First-principles data

Formula & Space group & System & Theory & Remark & Isotropic hyperfine parameter a for zirconium-91 [MHz] \\
\hline
monoclinic ZrO2 & P21/c & Ga on Zr's site next to Nb on Zr's site, charge -1, spin 1/2, about C1 symmetry, nucleus: Zr with 7 O at 2.06 to 2.27 Å, 3.43 Å from the atom with the most spin & r2SCAN on HSE06 geometries & hardly checked against measurements for such a metal; the isotropic part is numerically unsure by about 3 MHz; the isotropic part lacks core polarization; in a test radical the isotropic part was over 25% off the all-electron value & -10.0 \\
HfZrO₄ (HZO) & No. 7 & Sr–H defect pair (Sr_Hf–Hᵢ), polar orthorhombic phase, Hf and Zr in alternate (001) planes, charge 0, spin 1/2, about C1 symmetry, nucleus: Zr with 7 O at 2.02 to 2.29 Å, 4.02 Å from the atom with the most spin & r2SCAN on HSE06 geometries & this charge is never the stable one; the isotropic part is numerically unsure by about 3 MHz; the isotropic part lacks core polarization; in a test radical the isotropic part was over 25% off the all-electron value & -14.7 \\